DFT results

formula  case  method  remark  average bond length for the stretching mode [Å]  interatomic force constant along the bond axis, from the Cartesian Hessian [eV/Å²]  participation of the named motion in the band [%]
low-cristobalite SiO₂(101) (NH₂ coverage: 4.9 nm⁻²)  band of the Hf-N stretch of N bonded to two C and Hf (mixed with the rock of CH3 bonded to C; rock of CH3 bonded to N; the higher in wavenumber of 2 such; 2 modes per cell) at the reacting site after the step N-H* + Hf(NEtMe)4 → N-Hf(NEtMe)3* + HNEtMe, 1.6 nm² cell  r2SCAN+rVV10  one of several forms of this termination; the product may have lower forms  2.063  15.1  26